Simulation summary

(NO2)B2F7 (C2/c), element: O; BSE on r2SCAN; BSE core-exciton binding energy of the first O K-edge peak 8.8 eV; oxygen K-edge XANES linear dichroic signal 10.53 Mb